DFT results

compound	system	method	remark	transition-state energy of an earlier step on adsorption (relative to the separated reactants) [eV]
amorphous Al2O3 with 7.2 OH per nm²	reaction O-H* + Si(nPr)Cl3 → O-Si(nPr)Cl2* + HCl (Si(nPr)Cl3 = trichloro(propyl)silane), 1.11 nm² cell	HSE06-D3(BJ)//r2SCAN+rVV10	r2SCAN+rVV10 missed its lab check on barriers; a lower path may exist; an adduct forms first, over the path's highest saddle; one patch of a glass that a learned potential made; the slab has a lower form	-0.66